At the PET-MAD-S 1.6 (machine-learned potential) level, In6P2As3Sb in P3m1, trigonal (remark: metallic, and in good metals electrons carry most of the heat; the lattice part leaves out scattering by electrons, so may be too high) shows a lowest optical phonon at the zone centre (negative if imaginary) of 27.36 cm⁻¹, a mean lattice thermal conductivity at 300 K of 11.42 W/(m K), a lattice thermal conductivity across the c axis at 300 K of 12.66 W/(m K), a lattice thermal conductivity along the c axis at 300 K of 8.935 W/(m K) and a mean lattice thermal conductivity at 300 K with a single isotope of each element of 11.45 W/(m K).

At the DFT (PBEsol) level, CsAgF2 in R-3m (on the lattice of RbAgF2) shows a lowest optical phonon at the zone centre (negative if imaginary) of 70.50 cm⁻¹, a mean electronic relative permittivity of 2.651, a long-wavelength refractive index (mean over directions) of 1.628 and a birefringence (extraordinary less ordinary index) of -0.017.

At the DFT (PBEsol) level, In3Se2S2 in C2/m (-4.5% biaxial strain in the (001) plane, other dimensions held) shows a lowest optical phonon at the zone centre (negative if imaginary) of 58.87 cm⁻¹.

According to rVV10, GaBr2I in P-1, triclinic (at 2 gigapascals) has a lowest optical phonon at the zone centre (negative if imaginary) of 37.65 cm⁻¹.